Y2In (space group P6_3/mmc, no. 194) | DFT (r2SCAN) (remark: the magnetic order is undecided) | net moment: 0.00 μB per atom
Ce3Pd6Sb5 (space group Pmmn) | DFT (r2SCAN) | net moment: 0.00 μB per atom
LiMg2GaTe4 (space group I-42m, no. 121) | r2SCAN+rVV10 | net moment: 0.00 μB per atom
Ag8MnAs7Se16 (space group P-1, no. 2) | r2SCANh | net moment: 0.16 μB per atom
Cu2CdGeSeS3 (space group Pmn2_1, no. 31) | hybrid DFT (HSE06) | net moment: 0.00 μB per atom
Ba2La2O5 (space group Pbam, no. 55) | DFT (r2SCAN) | net moment: 0.00 μB per atom
L12 NpGa3 | DFT (r2SCAN) | net moment: 0.00 μB per atom
Sr2RhZn (space group P2_1/m, no. 11) | DFT (r2SCAN) | net moment: 0.00 μB per atom